Pd2NiGe4 (R-3m), (10-11) surface, 9.9 Å film | HISS | electron work function 4.72 eV